DFT results

Formula & Symmetry & Case & Functional & Remark & Result \\
\hline
otherwise clean (110)-oriented GaSb surface & - & reaction AsH2* + H* → AsH* + H2(g) (elimination from an adsorbed fragment; the group's H leaves with the other site's H) at two bonded surface atoms (Ga-AsH2 and Sb-H), slab model with a 1.58 nm² lateral cell & HSE06-D3(BJ)//r²SCAN+rVV10 & not checked against measurements & reaction energy to separated products at the most favorable site found 0.35 eV \\
bare a-Al2O3 & - & C atom (bonded to 3 H and In; one of 2 alike) of intact adsorbed InMe3, θ = 0.90 nm⁻² & HSE06 ΔSCF on r²SCAN+rVV10 geometries & its lab check passed, but had no case like this; one small patch, and a learned potential made the glass; partly dissociated, with a bond stretched by over 18%; at best metastable, as a reacted form is lower & C 1s core-level binding energy (CLBE, from the surface's pre-adsorption vacuum level, aligned to one measured peak) 289.63 eV \\
Al3Sc & Pm-3m & L12 structure, in uniaxial strain normal to (100), lateral lattice held & r²SCAN & past the first instability in r2SCAN & separation of the neighboring aluminum atoms pulled apart most under tensile loading to 33% strain 3.397 angstrom; separation of the neighboring aluminum atoms pulled apart most under tensile loading to 36% strain 3.446 angstrom \\
non-crystalline In–Ga–Zn oxide with [In]:[Ga]:[Zn] = 1:1:2 & - & Zn atom (with a share of the trapped electrons; neighbours O at 2.07, 2.12 and 2.15 Å; nearest metal Ga at 2.34 Å; 3.4 Å from the defect) at interstitial H (charge -1; as a hydroxyl; nearest metals Ga at 2.3 Å, Zn at 2.5 Å, Ga at 2.5 Å, Ga at 2.8 Å and Zn at 3.0 Å) & r²SCAN & not checked against measurements; a learned potential made the glass; metals trap two of the electrons, and in HSE06 such forms are almost never as stable as charge +1; includes a lasting rearrangement of the glass; without the cell's charged background, about 0.2 eV higher per unit of positive charge; with the core hole its sign may differ & initial-state Zn 1s core-level binding energy shift relative to the Zn average in the defect-free film 0.94 eV; defect-induced initial-state shift in the Zn 1s binding energy of the same atom 0.26 eV \\